Formula  System  Theory  Remark  Transition-state energy relative to the isolated neutral dangling bond and gas-phase H$_{2}$S [eV]
Si dangling bond (three C back bonds) near the interface of SiO$_{2}$ with the polar faces of 4H-SiC  0.8 Å into the 4H-SiC from interface 1, the Si face, (0001), of 4H-SiC against SiO2, total charge 0, reaction: Si• + H2S → Si-SH + H  HISS  one path at one site in one model; more than one step, with one saddle converged; not checked against measurements  2.47